First-principles data

With r²SCAN+rVV10, we obtain for Sn(100) on V-ended SrVO3(001) (cubic perovskite structure) a work of separation of 0.78 J/m², a work of adhesion (at most twice the metal's surface energy) of 0.78 J/m², a contact angle of 72 degrees and a spacing of 2.62 Å. With r²SCAN+rVV10, we obtain for LiCl(001) with an AgMg(110) overlayer (remark: this method failed a lab check: a work of adhesion's change between two substrates) a work of separation of 0.25 J/m², a work of adhesion (at most twice the metal's surface energy) of 0.25 J/m² and a contact angle of 141 degrees. With r²SCAN+rVV10, we obtain for an orthorhombic Sc2S3(001)/hexagonal BN(0001) stack a work of separation of 0.30 J/m², a shortest distance across of 3.03 Å and an interface dipole of 0.59 eV. With r²SCAN+rVV10, we obtain for B-terminated ZrB2(0001) with a Sn(100) overlayer a work of separation of 2.40 J/m², a work of adhesion (at most twice the metal's surface energy) of 1.19 J/m², a contact angle of 0 degrees and a spacing of 2.29 Å. With r²SCAN+rVV10, we obtain for a monoclinic Y2GeO5(10-1)/tetragonal HgCdTe2(001) [zincblende (100)] stack a work of separation of 0.48 J/m², a shortest distance across of 2.48 Å and an interface dipole of -0.10 eV. With r²SCAN+rVV10, we obtain for Li2CO3(001) with a Cd(0001) overlayer (remark: this method failed a lab check: a work of adhesion's change between two substrates) a work of separation of 0.33 J/m², a work of adhesion (at most twice the metal's surface energy) of 0.33 J/m² and a contact angle of 107 degrees. With r²SCAN+rVV10, we obtain for a WC-type ZrTe(11-20)/rhombohedral Bi2Te3(0001) stack (remark: this method failed a lab check: work of separation) a work of separation of 0.82 J/m². Calculations on a B2 HoMg(100)/sulvanite-type Cu3TaTe4(100) stack with r²SCAN+rVV10 (remark: this method failed a lab check: work of separation) yield a work of separation of 1.91 J/m². Calculations on a tetragonal W5Si3(110)/hexagonal CuI(11-20) stack with r²SCAN+rVV10 (remark: this method failed a lab check: work of separation) yield a work of separation of 1.44 J/m². With r²SCAN+rVV10, we obtain for NbB(111) with an Ag(001) overlayer a work of separation of 2.60 J/m², a work of adhesion (at most twice the metal's surface energy) of 2.59 J/m², a contact angle of 0 degrees and a spacing of 2.02 Å. With r²SCAN+rVV10, we obtain for a cubic Mg2Sn(111)/tetragonal SrHCl(001) stack a work of separation of 0.38 J/m², a shortest distance across of 2.56 Å and an interface dipole of 0.48 eV. Calculations on a trigonal MgCl2(0001)/tetragonal SnO2(100) stack with r²SCAN+rVV10 yield a work of separation of 0.23 J/m², a shortest distance across of 3.13 Å and an interface dipole of -0.31 eV. Calculations on Fm-3m PbF2(111) on P63/mmc WSe2(0001) with r²SCAN+rVV10 yield a work of separation of 0.30 J/m², a shortest distance across of 3.24 Å and an interface dipole of 0.08 eV. Calculations on P6/mmm LaCu2(10-11) on Fm-3m ScSb(100) with r²SCAN+rVV10 yield a work of separation of 1.51 J/m², a shortest distance across of 2.56 Å and a contact potential of -1.17 eV. Calculations on F-43m CdS(100) on P4/nmm AcOCl(001) with r²SCAN+rVV10 yield a work of separation of 0.62 J/m², a shortest distance across of 2.83 Å and an interface dipole of -0.19 eV. With r²SCAN+rVV10, we obtain for a tetragonal HfO2(101)/cubic InSb(110) stack a work of separation of 0.52 J/m², a shortest distance across of 2.27 Å and an interface dipole of -0.26 eV. With r²SCAN+rVV10, we obtain for I4/mmm Sr3Ti2O7(001) on P-4m2 InGaSb2(001) [zincblende (100)] a work of separation of 0.74 J/m², a shortest distance across of 1.90 Å and an interface dipole of -2.76 eV. With r²SCAN+rVV10, we obtain for an InSe(0001) [P-6m2]/rhombohedral MoS2(0001) stack a work of separation of 0.24 J/m², a shortest distance across of 3.47 Å and an interface dipole of 0.05 eV. With r²SCAN+rVV10, we obtain for I4/mcm W2B(101) on P63/mmc Zr2InN(0001) a work of separation of 5.02 J/m², a shortest distance across of 2.53 Å and a contact potential of -0.22 eV. With r²SCAN+rVV10, we obtain for R-3m As(0001) on R-3m MgAl2Se4(0001) (remark: this method failed a lab check: work of separation) a work of separation of 0.28 J/m². Calculations on a cubic Sc3InN(100)/α-MoB(001) stack with r²SCAN+rVV10 yield a work of separation of 4.09 J/m², a shortest distance across of 2.27 Å and a contact potential of -1.30 eV. Calculations on a cubic ScPt3(100)/orthorhombic Nb2C(011) stack with r²SCAN+rVV10 yield a work of separation of 3.84 J/m², a shortest distance across of 2.12 Å and a contact potential of 1.38 eV. Calculations on a tetragonal HgCdTe2(100) [zincblende (110)]/trigonal Si3N4(10-10) stack with r²SCAN+rVV10 yield a work of separation of 0.97 J/m², a shortest distance across of 2.12 Å and an interface dipole of -0.56 eV. With r²SCAN+rVV10, we obtain for a rhombohedral Sb(0001)/A15 Nb3Au(111) stack a work of separation of 2.36 J/m², a shortest distance across of 2.87 Å and a contact potential of 0.12 eV.